DFT results

| formula | space group | expt. | functional | result |
|---|---|---|---|---|
| monoclinic AsMo<sub>2</sub>P<sub>2</sub> | Cm | - | r2SCAN | density 6.787 g/cm³; mean nearest-neighbour (NN) spacing 2.417 Å; lattice parameter a 12.86 Å; lattice constant b 3.228 Å; lattice parameter c 9.441 Å; β (conventional cell) 124.9 deg |
| Fe5CoPd4 | Pmmm | - | r2SCAN | density 9.524 g/cm³; mean nearest-neighbour (NN) spacing 2.581 Å; lattice parameter a 2.730 Å; lattice constant b 3.576 Å; lattice parameter c 13.64 Å; mean Pd–neighbor distance (12 nearest neighbors) 2.681 Å |
| tetragonal Cl<sub>2</sub>CsK<sub>4</sub>O<sub>2</sub>Rb | P4/m | - | HSE06 | density 2.688 g/cm³; mean nearest-neighbour (NN) spacing 2.828 Å; lattice parameter a 7.192 Å; lattice parameter c 5.703 Å; mean Rb–neighbor distance (2 nearest neighbors) 2.852 Å; mean Cs–neighbor distance (2 nearest neighbors) 2.852 Å |
| cubic S<sub>4</sub>SnZn<sub>3</sub> | P-43m | - | r2SCAN | density 4.044 g/cm³; mean nearest-neighbour (NN) spacing 2.421 Å; lattice parameter a 5.667 Å; mean Zn–neighbor distance (4 nearest neighbors) 2.379 Å |
| trigonal Ag<sub>3</sub>AuBi<sub>2</sub>In<sub>2</sub>Sn<sub>2</sub> | P3m1 | - | r2SCAN | density 8.136 g/cm³; mean nearest-neighbour (NN) spacing 2.795 Å; lattice parameter a 4.655 Å; lattice parameter c 15.29 Å; mean Au–neighbor distance (5 nearest neighbors) 2.752 Å; mean Ag–neighbor distance (5 nearest neighbors) 2.809 Å |
| monoclinic HfSe<sub>5</sub>TaTeZr | Cm | - | r2SCAN+D3(BJ) | density 7.124 g/cm³; mean nearest-neighbour (NN) spacing 2.645 Å; lattice parameter a 14.32 Å; lattice constant b 3.695 Å; lattice parameter c 9.009 Å; β (conventional cell) 107.9 deg |
| rhombohedral ordered MnSi<sub>0.75</sub>Ge<sub>0.25</sub> | R3 | - | PBEsol | density 6.799 g/cm³; mean nearest-neighbour (NN) spacing 2.282 Å; mean Si–neighbor distance (13 nearest neighbors) 2.590 Å; mean Ge–neighbor distance (13 nearest neighbors) 2.604 Å |
| rhombohedral C<sub>3</sub>LuN<sub>6</sub>Sc | R3 | - | HSE06 | density 3.535 g/cm³; mean nearest-neighbour (NN) spacing 1.404 Å; lattice parameter a 6.134 Å; lattice parameter c 14.71 Å; mean Lu–neighbor distance (6 nearest neighbors) 2.317 Å; mean Sc–neighbor distance (6 nearest neighbors) 2.220 Å |
| monoclinic Lu<sub>3</sub>O<sub>4</sub>P<sub>4</sub>YZn<sub>4</sub> | Pm | - | r2SCAN | density 6.915 g/cm³; mean nearest-neighbour (NN) spacing 2.281 Å; lattice parameter a 6.649 Å; lattice constant b 3.840 Å; lattice parameter c 10.24 Å; β (conventional cell) 102.4 deg |
| Hf5TiSi4 | P4/m | - | r2SCAN | density 9.989 g/cm³; mean nearest-neighbour (NN) spacing 2.596 Å; lattice parameter a 6.899 Å; lattice parameter c 3.677 Å; mean Hf–neighbor distance (4 nearest neighbors) 2.730 Å; mean Ti–neighbor distance (4 nearest neighbors) 2.709 Å |
| monoclinic CN<sub>4</sub>OZr<sub>6</sub> | C2 | - | r2SCAN | density 7.119 g/cm³; mean nearest-neighbour (NN) spacing 2.253 Å; lattice parameter a 5.642 Å; lattice constant b 9.792 Å; lattice parameter c 5.651 Å; β (conventional cell) 109.4 deg |
| triclinic CsK<sub>2</sub>PdPtRbTe<sub>4</sub> | P1 | - | HSE06 | density 5.197 g/cm³; mean nearest-neighbour (NN) spacing 3.049 Å; mean Pt–neighbor distance (4 nearest neighbors) 2.651 Å; mean Pd–neighbor distance (4 nearest neighbors) 2.658 Å |
| orthorhombic AgScSrTe<sub>3</sub> | Cmcm | - | HSE06 | density 5.912 g/cm³; mean nearest-neighbour (NN) spacing 2.893 Å; lattice parameter a 4.342 Å; lattice constant b 14.53 Å; lattice parameter c 11.10 Å; mean Ag–neighbor distance (4 nearest neighbors) 2.757 Å |
| orthorhombic Cd<sub>3</sub>Hg<sub>2</sub>S<sub>4</sub>Se | Imm2 | - | HSE06 | density 5.943 g/cm³; mean nearest-neighbour (NN) spacing 2.563 Å; lattice parameter a 4.213 Å; lattice constant b 21.06 Å; lattice parameter c 5.957 Å; mean Se–neighbor distance (4 nearest neighbors) 2.648 Å |
| ZnCd3Te4 | P1 | - | PBEsol | density 4.931 g/cm³; mean nearest-neighbour (NN) spacing 2.695 Å; lattice parameter a 8.571 Å; lattice constant b 8.587 Å; lattice parameter c 8.977 Å; mean Zn–neighbor distance (4 nearest neighbors) 2.666 Å |
| orthorhombic Hf<sub>3</sub>In<sub>2</sub>Ir<sub>2</sub>PdZn | Amm2 | - | r2SCAN | density 13.57 g/cm³; mean nearest-neighbour (NN) spacing 2.688 Å; lattice parameter a 3.249 Å; lattice constant b 13.10 Å; lattice parameter c 7.594 Å; mean Hf–neighbor distance (13 nearest neighbors) 3.025 Å |
| trigonal AsBiK<sub>2</sub>Rb<sub>4</sub> | P3m1 | - | HSE06 | density 3.167 g/cm³; mean nearest-neighbour (NN) spacing 3.543 Å; lattice parameter a 6.267 Å; lattice parameter c 10.85 Å; mean K–neighbor distance (3 nearest neighbors) 3.746 Å; mean Rb–neighbor distance (3 nearest neighbors) 3.698 Å |
| Fe3Co8NiPd | Cm | - | PBEsol | density 9.378 g/cm³; mean nearest-neighbour (NN) spacing 2.430 Å; lattice parameter a 14.66 Å; lattice constant b 3.503 Å; lattice parameter c 5.563 Å; β (conventional cell) 94.53 deg |
| monoclinic Al<sub>3</sub>GaGe<sub>2</sub>O<sub>10</sub> | Cm | - | r2SCAN | density 4.690 g/cm³; mean nearest-neighbour (NN) spacing 1.840 Å; lattice parameter a 9.456 Å; lattice constant b 3.602 Å; lattice parameter c 9.479 Å; β (conventional cell) 90.56 deg |
| orthorhombic Co<sub>4</sub>Ir<sub>2</sub>Ta<sub>3</sub>V | Amm2 | - | r2SCAN | density 15.00 g/cm³; mean nearest-neighbour (NN) spacing 2.424 Å; lattice parameter a 2.965 Å; lattice constant b 9.614 Å; lattice parameter c 9.429 Å; mean Ta–neighbor distance (6 nearest neighbors) 2.527 Å |
| monoclinic Hg<sub>2</sub>MgSe<sub>3</sub> | Cm | - | r2SCAN | density 6.452 g/cm³; mean nearest-neighbour (NN) spacing 2.619 Å; lattice parameter a 7.484 Å; lattice constant b 12.96 Å; lattice parameter c 7.458 Å; β (conventional cell) 109.5 deg |
| Sr2CuS3 | Immm | - | r2SCAN | density 3.915 g/cm³; mean nearest-neighbour (NN) spacing 2.535 Å; lattice parameter a 4.073 Å; lattice constant b 4.669 Å; lattice parameter c 14.94 Å; mean nearest-neighbour (NN) separation for sulfur 2.312 Å |
| Sr3AlGaAs4 | Cm | - | r2SCAN | density 4.450 g/cm³; mean nearest-neighbour (NN) spacing 2.642 Å; lattice parameter a 14.27 Å; lattice constant b 4.234 Å; lattice parameter c 10.17 Å; β (conventional cell) 126.8 deg |
| tetragonal In<sub>2</sub>S<sub>4</sub>Zn | P-42m | In2S4Zn (layered hexagonal): density = 4.38 g/cm³ | PBEsol | density 4.295 g/cm³; mean nearest-neighbour (NN) spacing 2.376 Å; lattice parameter a 5.525 Å; lattice parameter c 5.360 Å; mean S–neighbor distance (3 nearest neighbors) 2.428 Å |
| HfZrMoGe2 | Cmmm | - | r2SCAN | density 9.653 g/cm³; mean nearest-neighbour (NN) spacing 2.612 Å; lattice parameter a 9.605 Å; lattice constant b 9.626 Å; lattice parameter c 3.802 Å; mean Hf–neighbor distance (6 nearest neighbors) 2.768 Å |
| monoclinic SSb<sub>6</sub>Se<sub>6</sub>Te<sub>2</sub> | Cm | - | HSE06+D3 | density 5.894 g/cm³; mean nearest-neighbour (NN) spacing 2.783 Å; lattice parameter a 7.007 Å; lattice constant b 12.14 Å; lattice parameter c 10.15 Å; β (conventional cell) 103.2 deg |
| Cd4As5P3 | P1 | - | HSE06 | density 4.871 g/cm³; mean nearest-neighbour (NN) spacing 2.404 Å; lattice parameter a 5.444 Å; lattice constant b 5.598 Å; lattice parameter c 10.26 Å; mean P–neighbor distance (2 nearest neighbors) 2.311 Å |
| cubic AgCNi<sub>3</sub> | Pm-3m | - | PBEsol | density 9.092 g/cm³; mean nearest-neighbour (NN) spacing 2.047 Å; mean Ag–neighbor distance (12 nearest neighbors) 2.674 Å |
| triclinic BC<sub>3</sub>Co<sub>2</sub>La<sub>2</sub> | P1 | - | r2SCAN | density 6.632 g/cm³; mean nearest-neighbour (NN) spacing 1.885 Å; lattice parameter a 3.866 Å; lattice constant b 3.941 Å; lattice parameter c 7.440 Å; mean nearest-neighbour (NN) separation for carbon 1.410 Å |
| monoclinic Ag<sub>5</sub>AuHgInMg<sub>4</sub> | P2/m | - | r2SCAN | density 8.649 g/cm³; mean nearest-neighbour (NN) spacing 2.843 Å; lattice parameter a 5.823 Å; lattice constant b 4.654 Å; lattice parameter c 8.140 Å; β (conventional cell) 90.85 deg |
| orthorhombic N<sub>2</sub>O<sub>6</sub>SbSr<sub>4</sub>Ta | Amm2 | - | HSE06 | density 6.278 g/cm³; mean nearest-neighbour (NN) spacing 2.118 Å; lattice parameter a 5.704 Å; lattice constant b 12.51 Å; lattice parameter c 5.760 Å; mean Ta–neighbor distance (6 nearest neighbors) 2.038 Å |
| trigonal MoN<sub>2</sub>Nb | P-31m | - | r2SCAN | density 8.666 g/cm³; mean nearest-neighbour (NN) spacing 2.198 Å; lattice parameter a 5.008 Å; lattice parameter c 5.740 Å; mean Mo–neighbor distance (6 nearest neighbors) 2.200 Å; mean Nb–neighbor distance (6 nearest neighbors) 2.203 Å |